Computed values

Compound  Space group  Functional  Result
Ba₆Pd₂I₃Cl  C2/m  r2SCAN+rVV10  ΔHf -1.38 eV per atom
Ba₂InAsS₅  Cmc2₁  r2SCAN+rVV10  energy separation ΔE to the next valence band 0.30 eV
Na2Tl2MnO6  C2/m  HSE06  calculated smallest direct band-gap energy Eg,dir 2.56 eV; calculated E_gap with SO coupling 2.45 eV
Fr₂YAgCl₆ (francium yttrium silver chloride)  Fm3̄m  r2SCAN+rVV10  closest Y–Cl contact distance 2.62 Å; closest Ag–Cl contact distance 2.71 Å; closest Fr–Cl contact distance 3.77 Å
KMnP₄O₁₂  C2/m  r2SCAN+U shifted to the HSE06 gap  n(589 nm) at 34° from c 1.56; refractive index nb at 589 nm 1.56; 589 nm refractive index along an indicatrix axis inclined at 22° to a 1.62
SrCaSb (strontium calcium antimonide)  I4/mmm  r2SCAN+rVV10  electron density-of-states effective mass 1.2 m0; effective density of states at the conduction band edge at room temperature 3.3e+19 per cm³; spacing of the two lowest CBs 0.00 eV; effective mass of holes 2.1 m0; density-of-states mass md* for holes 5.8 m0; effective density of states in the valence band at room temperature 3.5e+20 per cm³
KLuGe2O6  C2/c  r2SCAN shifted to the HSE06 gap  RI (long-wavelength limit) 1.73; electronic contribution to the dielectric constant 3.01; refractive index at a wavelength of 589 nm 1.75; birefringence Δn at long wavelengths 0.035; birefringence Δn at 589 nm 0.036; constringence 53
NaLiSnBr₄ (sodium lithium tin bromide)  Imma  r2SCAN+rVV10  electron mass parallel to the b-axis 0.32 m0; electron m* (∥ a) 0.84 m0; electron effective mass along the c axis 0.99 m0